Calculated properties

Compound, Space group, System, Theory, Result
monoclinic Pr2Co2Al, C2/c, -, r2SCAN, mass density 6.84 g/cm³; decomposition energy (negative if stable) 106 meV atom⁻¹; Fermi-level density of states 0.74 per eV per atom
cubic Au2GaAl3, Pn-3m, (211) face, r2SCAN, WF 4.26 eV
wurtzite BP, P63mc, -, r2SCAN+rVV10, weighted surface energy γ̄ (Wulff shape) 2.07 J m⁻²; fractional area of the dominant set of symmetry-equivalent faces on the Wulff polyhedron 45 %; degree of flatness of the equilibrium particle shape 1
hexagonal Ta2CN, P63/mmc, -, r2SCAN, average energy of a set of vacancies 2.03 eV
triclinic CuZn14Al9V8N32, P1, -, r2SCAN, total magnetic moment per atom 0.00 Bohr magnetons per atom
orthorhombic Y2PdSn6, Cmmm, -, r2SCAN, cell volume per atom 25.0 Å3/atom
MgCdZn2S4, I-4, -, r2SCAN+rVV10, total magnetic moment per atom 0.00 Bohr magnetons per atom
LiCuCdSiSe4, I-4, -, HSEsol, cell volume per atom 22.8 Å3/atom